Simulation summary

r2SCAN+rVV10 predicts that the point defect F_Te in monoclinic BiSbTe3 [P2/m, monoclinic] (ordered alloy, 1e, local environment 2Sb+4Bi, average bond 3.23 Å) has a Bader charge of the F atom in charge state +1 of -0.80 e and a Bader charge of the F atom in charge state -1 of -0.82 e.